Simulation summary

## Bi3SbSeTe5 (P1), Pb substituting for Sb, 1 in 4
optB88-vdW results
remark: doubtful: it includes the strain energy of another functional's geometry
ΔE_sub: -0.2 eV